First-principles data

compound	case	theory	remark	isotropic ¹³C hyperfine coupling constant [MHz]	dipolar ¹³C hyperfine coupling constant T (A∥ = a$_{iso}$ + 2T) [MHz]
3C-silicon carbide	vacancy–vacancy defect pair (V$_\text{C}$–V$_\text{Si}$), 3C polytype, charge +1, spin 3/2, about C3v symmetry, nucleus: C with 4 Si at 1.88 to 1.89 Å, 2.92 Å from the atom with the most spin, mean of 3 alike	r²SCAN on HSE06 geometries	a state with opposed spins is lower; not HSE06's ground state; in a test radical the isotropic part was over 25% off the all-electron value	6.80	1.65